First-principles data

Task: estimate the MACE-MPA-0+D3(BJ) (machine-learned potential) result for In<sub>3</sub>ScN<sub>4</sub> (space group #221) (-3% biaxial strain in the (001) plane).
Answer: lowest ω<sub>opt</sub>(Γ) (< 0 if imaginary) 10.41 cm-1

Q: What does DFT-r2SCAN give for NbMo<sub>2</sub>N<sub>3</sub> (space group #174) (+0.75% uniaxial strain along [0001])?
A: The mean strain normal to the load axis is -0.214 %.

Q: What does MACE-MPA-0+D3(BJ) (machine-learned potential) give for In<sub>2</sub>TeSe (space group #8) (-2.4% uniaxial strain along [100])?
A: The elastic strain energy is 2.682 meV atom⁻¹ and the axial stress under uniaxial loading (tensile positive) is -1.079 GPa.

Task: estimate the PET-OMat-S (machine-learned potential) result for Fe<sub>6</sub>Nb<sub>7</sub> (space group #166).
Answer: bulk elastic modulus 156 GPa